pristine (001) facet of m-HfO2, surface O atom (bonded to 2 Hf; accepting an H bond from O; level with the adsorbate-free surface's top heavy atom) beside intact adsorbed H2O2, surface coverage 0.95 nm⁻²
functional: PBEsol ΔSCF on r2SCAN+rVV10 geometries
remark: its lab check passed, but had no case like this; the surface is metastable, as it has a lower form; at best metastable, as a reacted form is lower; a bond of the surface opens
core-level O 1s binding energy (from the vacuum level of the adsorbate-free surface, calibrated to one measured line): 535.58 eV
core-level O 1s binding-energy shift (relative to the substrate's own line): -0.60 eV